Simulation summary

[GGA-PBEsol] monoclinic Pb₂Ni₃PtSi₂ (Pm) (remark: doubtful: it includes the strain energy of another functional's geometry): formation energy = -0.26 eV/atom
[PBE+D3(BJ)] hexagonal ordered GaSe₀.₂₅S₀.₇₅ (P6̄m2): formation energy = -0.68 eV/atom
[PBE+rVV10L] orthorhombic Ga₂PdLa (Cmmm) (remark: doubtful: it includes the strain energy of another functional's geometry): formation energy = -0.76 eV/atom
[GGA-PBE] rhombohedral ordered Cs₀.₅K₀.₅Cl₀.₅I₀.₅ (R3m): formation energy = -1.78 eV/atom